Calculated properties

PET-OMat-S (machine-learned potential) predicts that orthorhombic HfSn3O8 [Pmmm, #47] (+1.5% equibiaxial strain in (010)) has an energy relative to the unstrained structure of 8.130 meV atom⁻¹ and an avg. in-plane stress (+ = tension) of 6.613 GPa.
r²SCAN predicts that CaZn2 [P6/mmm] (+2% biaxial strain in the (0001) plane) (remark: doubtful) has an energy relative to the unstrained structure of 2.635 meV atom⁻¹.
GFN1-xTB (tight binding) predicts that rhombohedral Ga3AlO6 [R3, #146] (+1% equibiaxial strain in (0001)) has an energy relative to the unstrained structure of 1.941 meV atom⁻¹ and an avg. in-plane stress (+ = tension) of 2.938 GPa.
rigid-ion Morse (force field) gives orthorhombic Si2GeO6 [C222, #21] (+1% equibiaxial strain in (001)) an energy relative to the unstrained structure of 1.207 meV atom⁻¹ and an avg. in-plane stress (+ = tension) of 1.292 GPa.
GFN1-xTB (tight binding) predicts that InAs (-0.75% [111] uniaxial strain) has an energy relative to the unstrained structure of 0.234 meV atom⁻¹ and a uniaxial stress (tension positive) of -0.363 GPa.
PBE+D3(BJ) predicts that orthorhombic CaMgAsI [Pmm2, #25] (+3% equibiaxial strain in (001)) has an energy relative to the unstrained structure of 5.053 meV atom⁻¹ and an avg. in-plane stress (+ = tension) of 0.708 GPa.
PET-OMAD-S+D3(BJ) (machine-learned potential) predicts that hexagonal PbHgSeTe [P6_3mc, #186] (+2.4% equibiaxial strain in (0001), other strain components zero) has an energy relative to the unstrained structure of 6.905 meV atom⁻¹ and an avg. in-plane stress (+ = tension) of 1.371 GPa.
PBEsol gives rhombohedral GaAlP2 [R3m, #160] (-1.2% equibiaxial strain in (0001)) an energy relative to the unstrained structure of 3.723 meV atom⁻¹ and an avg. in-plane stress (+ = tension) of -2.394 GPa.